Simulation summary

Fm-3m Pt(110) on an I-42d CuInS2(110) substrate; r²SCAN+rVV10; closest atomic contact across the interface: 2.28 Å; dipole potential step across the interface: 0.693 eV
P6/mmm NdGa2(10-11) on P6/mmm LaGa2(10-11); r²SCAN+rVV10; work of separation: 2.41 J/m^2; closest atomic contact across the interface: 2.46 Å; contact potential difference V_CPD: 0.249 eV
P-3m1 SnS2(0001) on P63mc InN(0001)A; r²SCAN+rVV10; work of separation: 1.06 J/m^2; closest atomic contact across the interface: 1.57 Å
F-43m InP(110) on Cc Cu2SiS3(010); r²SCAN+rVV10 with HSE06 band edges; valence band discontinuity ΔE_v (positive if higher in InP): -0.0597 eV; conduction band discontinuity ΔE_c (positive if higher in InP): -1.18 eV
Ti3V electrode on a-ZrO2; r²SCAN with HSE06 band edges (remark: a learned potential made the glass; doubtful); p-type SBH: 4.17 eV
In0.25Al0.1875Ga0.5625As/Al0.4375Ga0.5625As on GaAs(001); HSE06 with spin–orbit coupling; conduction band discontinuity ΔE_c (positive if higher in Al0.4375Ga0.5625As): 0.401 eV; valence band discontinuity ΔE_v (positive if higher in In0.25Al0.1875Ga0.5625As): 0.251 eV; computed band gap E_g of In0.25Al0.1875Ga0.5625As: 1.26 eV; computed band gap E_g of Al0.4375Ga0.5625As: 1.92 eV
Cmcm ZrTe5(021) on a F-43m BAs(110) substrate; r²SCAN+rVV10 (remark: this method failed a lab check: work of separation); work of separation: 0.573 J/m^2
Ni(111)/BeAl2O4(100) interface; r²SCAN+rVV10; interlayer distance at the interface: 1.88 Å
I41/amd ZrSiO4(110) with a R-3m RbLuSe2(10-14) overlayer; r²SCAN+rVV10 with HSE06 band edges; valence band discontinuity ΔE_v (positive if higher in RbLuSe2): 4.11 eV; conduction band discontinuity ΔE_c (positive if higher in RbLuSe2): 0.277 eV
R-3m Al4C3(0001) on a F-43m BP(111)B substrate; r²SCAN+rVV10; work of separation: 2.10 J/m^2; closest atomic contact across the interface: 1.62 Å; dipole potential step across the interface: -3.06 eV
AuZr electrode on a-SiO2; r²SCAN with HSE06 band edges (remark: a learned potential made the glass; doubtful); p-type SBH: 5.36 eV
I41/amd CaCrO4(100) on Cmcm CsCuO(010); r²SCAN+rVV10 with HSE06 band edges; valence band discontinuity ΔE_v (positive if higher in CaCrO4): -2.89 eV; conduction band discontinuity ΔE_c (positive if higher in CaCrO4): -1.52 eV
Immm Rb2PtS2(011) on an I-42d CuAlS2(101) substrate, lattice match 2; r²SCAN+rVV10; work of separation: 0.617 J/m^2; closest atomic contact across the interface: 2.21 Å; dipole potential step across the interface: -2.42 eV
Im-3m V(110) on a P4/nmm BaZrN2(001) substrate, lattice match 2; r²SCAN+rVV10; closest atomic contact across the interface: 1.88 Å; dipole potential step across the interface: 3.75 eV
I-4 Ni3P(100) on an I4/mmm Sr2TiO4(001) substrate; r²SCAN+rVV10; closest atomic contact across the interface: 1.81 Å; dipole potential step across the interface: 2.90 eV
P21/c TaON(111) with a P2/c InTaO4(11-1) overlayer, lattice match 2; r²SCAN+rVV10 with HSE06 band edges; valence band discontinuity ΔE_v (positive if higher in InTaO4): -1.29 eV; conduction band discontinuity ΔE_c (positive if higher in InTaO4): 0.993 eV